DFT results

Within r²SCAN, Pd3NdSi2 (Imma) is found to have an E_f of -0.83 eV atom⁻¹. AgCu4Ca (Cmmm) was studied in r²SCAN, where its E_f equals -0.11 eV atom⁻¹. Al2Zn3Se6 (R3) was studied in r2SCAN+rVV10, where its E_f equals -0.90 eV atom⁻¹. Within r²SCAN, Cu2LaO4 (C2/c) is found to have an E_f of -1.85 eV atom⁻¹. Within r²SCAN, TiCa2O4 (I4/mmm) is found to have an E_f of -3.36 eV atom⁻¹. BaPtBi2 (P4/nmm) was studied in r2SCAN+rVV10, where its E_f equals -0.64 eV atom⁻¹. Within r²SCAN, Co2DyGe2 (I4/mmm) is found to have an E_f of -0.56 eV atom⁻¹. In5AgSe8 (P-42m) was studied in r2SCAN+rVV10, where its E_f equals -0.62 eV atom⁻¹. Ba3Si4P6 (P21/m) was studied in r²SCAN, where its E_f equals -0.81 eV atom⁻¹. In16BAs15 (I-43m) was studied in r2SCAN+rVV10, where its E_f equals -0.26 eV atom⁻¹. Within r2SCAN+rVV10, beta-tin germanium (I4_1/amd) is found to have an E_f of 0.32 eV atom⁻¹. Within r²SCAN, Al12Li (I4/mmm) is found to have an E_f of 0.07 eV atom⁻¹. Within HSE, SrTiAs2O8 (C2/m) is found to have an E_f of -2.16 eV atom⁻¹. Sc2In2S (R-3m) was studied in r²SCAN, where its E_f equals -1.03 eV atom⁻¹. PtICl (P-1) was studied in r²SCAN, where its E_f equals -0.37 eV atom⁻¹. Within r2SCAN+rVV10, VInCl3 (R-3) is found to have an E_f of -1.42 eV atom⁻¹. Within r2SCAN+rVV10, HgLa3O (Imma) is found to have an E_f of -1.52 eV atom⁻¹. Ce5Zr3O16 (C222) was studied in r²SCAN, where its E_f equals -3.69 eV atom⁻¹. Sn8O40TeS7 (C2) was studied in r2SCANh, where its E_f equals -1.47 eV atom⁻¹. Cu2SiSe3 (Cc) was studied in r2SCANh, where its E_f equals -0.41 eV atom⁻¹. GdCoGa2 (Cmmm) was studied in r²SCAN, where its E_f equals -0.51 eV atom⁻¹. β-Mg2P2O7 (C2/m) was studied in r²SCAN, where its E_f equals -2.78 eV atom⁻¹. AgScPo2 (P-3m1) was studied in r2SCAN+rVV10, where its E_f equals -0.67 eV atom⁻¹. Within r²SCAN, Ir5Co (Cmmm) is found to have an E_f of 0.01 eV atom⁻¹. Y3Hf(PO4)4 (P1) was studied in r²SCAN, where its E_f equals -3.11 eV atom⁻¹. AlTi2O (P6_3/mmc) was studied in r²SCAN, where its E_f equals -1.60 eV atom⁻¹. Within r²SCAN, GaCo4Mn3 (Imm2) is found to have an E_f of -0.12 eV atom⁻¹. Within r²SCAN, Pd72AuSi23 (P1) is found to have an E_f of -0.58 eV atom⁻¹. Within rev-vdW-DF2, ScTeSe4 (C2/m) is found to have an E_f of -0.64 eV atom⁻¹. PbPd2Ho2 (Cmmm) was studied in r²SCAN, where its E_f equals -0.90 eV atom⁻¹. Ba3MgTa2O9 (P63/mmc) was studied in HSE, where its E_f equals -3.09 eV atom⁻¹. Within r²SCAN, MgAu2 (I4/mmm) is found to have an E_f of -0.47 eV atom⁻¹.